NiAuF5 (C2/c); r²SCAN+U; separation of the two highest valence bands in the VBM spin channel 0.13 eV